Within r2SCAN, Y2AlCr2F15 (Pba2) (remark: the magnetic order is undecided) is found to have a maximum magnetic moment on an individual atom of 2.38 μB, a saturation magnetization of 0.00 T and an energy gain of the FM state over the most stable alternative spin configuration of -15 meV per magnetic atom.